Computed values

At the PBEsol level, AgNiRhMo (No. 99) shows an E_form of 0.2 eV/atom.
At the MACE-MPA-0+D3(BJ) (machine-learned potential) level, Cs₃SbO₄ (No. 44) shows an E_form of -1.7 eV/atom.
According to PET-OMat-S+D3(BJ) (machine-learned potential), Te₂I (No. 12) has an E_form of -0.2 eV/atom.
At the PBEsol+D3(BJ) level, C2H5F6N2Bi (P21/c) (remark: doubtful: it includes the strain energy of another functional's geometry) shows an E_form of -1.0 eV/atom.
According to r²SCAN, AlW₅Ta₆ (No. 71) has an E_form of -0.1 eV/atom.
At the r²SCAN level, InAg₃Sb₂ (No. 63) shows an E_form of 0.1 eV/atom.
At the PBEsol level, WC-type ZrSe shows an E_form of -1.5 eV/atom.
According to PET-OMat-S (machine-learned potential), GaIr₂B (No. 63) has an E_form of -0.3 eV/atom.
According to HSE06, La4Pb2O (I4/mmm) (remark: doubtful: it includes the strain energy of another functional's geometry) has an E_form of -1.4 eV/atom.
According to r²SCAN+D3(BJ)+SOC, C₅H₃Cl₂HgI₂P (No. 15) has an E_form of -0.2 eV/atom.
At the RPA@r²SCAN level, Nb3TiC2N2 (P3m1) shows an E_form of -1.0 eV/atom.
According to LDA, Cu4CdHgCl8 (Amm2) (remark: doubtful: it includes the strain energy of another functional's geometry) has an E_form of -0.7 eV/atom.
At the SevenNet-l3i5 (machine-learned potential) level, Fe5NiSi2 (P-4m2) shows an E_form of -0.4 eV/atom.
At the r²SCAN level, ordered Ba₀.₅Ca₀.₅Cu₄P₂ (No. 12) shows an E_form of -0.4 eV/atom.
At the rVV10 level, C₈Br₈O₂Te₂ (No. 2) shows an E_form of 0.0 eV/atom.
At the PBEsol level, GaY₂Sc₂As₅ (No. 166) shows an E_form of -1.1 eV/atom.
According to HSE06+D3(BJ), W₃VS₂Se₆ (No. 187) (remark: doubtful: it includes the strain energy of another functional's geometry) has an E_form of -0.7 eV/atom.
According to r²SCAN, Ru₃WCu₂Ti₂ (No. 99) has an E_form of -0.1 eV/atom.
According to HSE06, WCo (No. 221) (remark: not the ground state; doubtful: it includes the strain energy of another functional's geometry) has an E_form of 0.2 eV/atom.
At the r²SCAN-L level, Sc₃S₄ (No. 65) shows an E_form of -2.2 eV/atom.
At the MACE-MPA-0 (machine-learned potential) level, ordered HfV₃Si₀.₅Ge₁.₅ (No. 5) shows an E_form of -0.3 eV/atom.
According to MACE-MPA-0 (machine-learned potential), KSiN₅O₂ (No. 14) has an E_form of -0.4 eV/atom.
According to HSE06, Sn₂Tl₄FeSc₂ (No. 139) (remark: doubtful: it relaxed to a cell whose proportions differ from the given one's by over 8%) has an E_form of 0.0 eV/atom.
At the RPA@r²SCAN level, Ta8Re (I4/mmm) shows an E_form of -0.1 eV/atom.